| Compound | System | Functional | Remark | Segregation energy from a substitutional site in bulk CuAl2 (negative if bound) [eV] |
|---|---|---|---|---|
| Mn substituting for Al at the metastable form of the Σ5 (310)[001] symmetric tilt grain boundary in θ-CuAl2 | substituting for Al 1.1 Å from the boundary plane, one solute atom per 0.91 nm² | r²SCAN | not checked against measurements | -0.30 |